Task: estimate the r²SCAN result for Y2CuAl2 [C2/m].
Answer: absorptive part of the interband relative permittivity at 3 eV 8.5 and absorptive part of the interband relative permittivity at 5 eV 9.0

Task: estimate the r²SCAN result for Y$_{2}$Pd$_{4}$InGe$_{3}$ [P$\bar{4}$m2].
Answer: absorptive part of the interband relative permittivity at 3 eV 7.4 and absorptive part of the interband relative permittivity at 5 eV 7.0

Q: What does r²SCAN give for Sc$_{4}$MnRh$_{5}$ [P4/mmm]?
A: The absorptive part of the interband relative permittivity at 3 eV is 8.5 and the absorptive part of the interband relative permittivity at 5 eV is 13.

Q: What does r²SCAN give for Ca2Pd4InSn3 [P-4m2]?
A: The absorptive part of the interband relative permittivity at 0.5 eV is 88, the absorptive part of the interband relative permittivity at 0.75 eV is 45, the absorptive part of the interband relative permittivity at 1 eV is 26, the absorptive part of the interband relative permittivity at 1.25 eV is 20, the absorptive part of the interband relative permittivity at 1.5 eV is 16 and the absorptive part of the interband relative permittivity at 2 eV is 11.

Q: What does r²SCAN give for K6InSn2 [R-3m]?
A: The absorptive part of the interband relative permittivity at 3 eV is 8.3 and the absorptive part of the interband relative permittivity at 5 eV is 2.1.

Task: estimate the r²SCAN result for Ca$_{2}$ScPd$_{4}$Sn$_{3}$ [P$\bar{4}$m2].
Answer: absorptive part of the interband relative permittivity at 0.5 eV 73, absorptive part of the interband relative permittivity at 0.75 eV 62, absorptive part of the interband relative permittivity at 1 eV 31, absorptive part of the interband relative permittivity at 1.25 eV 22, absorptive part of the interband relative permittivity at 1.5 eV 18 and absorptive part of the interband relative permittivity at 2 eV 11

Task: estimate the r²SCAN result for TiRhIrCu [Pmmm].
Answer: absorptive part of the interband relative permittivity at 3 eV 27 and absorptive part of the interband relative permittivity at 5 eV 8.1

Task: estimate the r²SCAN result for SrZn2In3 [C2/m].
Answer: absorptive part of the interband relative permittivity at 0.5 eV 76, absorptive part of the interband relative permittivity at 0.75 eV 61, absorptive part of the interband relative permittivity at 1 eV 55, absorptive part of the interband relative permittivity at 1.25 eV 42, absorptive part of the interband relative permittivity at 1.5 eV 35 and absorptive part of the interband relative permittivity at 2 eV 27

Task: estimate the r²SCAN result for W$_{2}$AlSi [P4mm].
Answer: absorptive part of the interband relative permittivity at 0.5 eV 7.0, absorptive part of the interband relative permittivity at 0.75 eV 9.2, absorptive part of the interband relative permittivity at 1 eV 15, absorptive part of the interband relative permittivity at 1.25 eV 17, absorptive part of the interband relative permittivity at 1.5 eV 15 and absorptive part of the interband relative permittivity at 2 eV 21

Q: What does r²SCAN give for LaZnSn2 [P4/nmm]?
A: The absorptive part of the interband relative permittivity at 0.5 eV is 49, the absorptive part of the interband relative permittivity at 0.75 eV is 28, the absorptive part of the interband relative permittivity at 1 eV is 22, the absorptive part of the interband relative permittivity at 1.25 eV is 17, the absorptive part of the interband relative permittivity at 1.5 eV is 18 and the absorptive part of the interband relative permittivity at 2 eV is 21.

Q: What does r²SCAN give for WPt$_{5}$Cu$_{2}$ [I4/mmm]?
A: The absorptive part of the interband relative permittivity at 0.5 eV is 70, the absorptive part of the interband relative permittivity at 0.75 eV is 42, the absorptive part of the interband relative permittivity at 1 eV is 39, the absorptive part of the interband relative permittivity at 1.25 eV is 50, the absorptive part of the interband relative permittivity at 1.5 eV is 45 and the absorptive part of the interband relative permittivity at 2 eV is 33.

Task: estimate the r²SCAN result for Pd$_{3}$Pt$_{3}$Ge$_{2}$ [Pmmm].
Answer: absorptive part of the interband relative permittivity at 3 eV 20 and absorptive part of the interband relative permittivity at 5 eV 7.5

Q: What does r²SCAN give for Ti$_{2}$C [Pnma]?
A: The absorptive part of the interband relative permittivity at 3 eV is 14 and the absorptive part of the interband relative permittivity at 5 eV is 8.2.

Q: What does r²SCAN give for TaNbB [Cmcm]?
A: The absorptive part of the interband relative permittivity at 0.5 eV is 29, the absorptive part of the interband relative permittivity at 0.75 eV is 18, the absorptive part of the interband relative permittivity at 1 eV is 18, the absorptive part of the interband relative permittivity at 1.25 eV is 20, the absorptive part of the interband relative permittivity at 1.5 eV is 22 and the absorptive part of the interband relative permittivity at 2 eV is 19.

Q: What does r²SCAN give for Sc5TiCu6 [Immm]?
A: The absorptive part of the interband relative permittivity at 0.5 eV is 91, the absorptive part of the interband relative permittivity at 0.75 eV is 44, the absorptive part of the interband relative permittivity at 1 eV is 20, the absorptive part of the interband relative permittivity at 1.25 eV is 13, the absorptive part of the interband relative permittivity at 1.5 eV is 11 and the absorptive part of the interband relative permittivity at 2 eV is 8.3.

Task: estimate the r²SCAN+rVV10 result for Ba$_{3}$AgAs$_{4}$ [Immm].
Answer: absorptive part of the interband relative permittivity at 3 eV 8.1 and absorptive part of the interband relative permittivity at 5 eV 6.7